Simulation summary

Ti2Si3C3Sn2 (R3m, #160) | optB86b-vdW | density of states N(E) averaged over approximately E_F ± 0.2 eV 0.462 states/eV per atom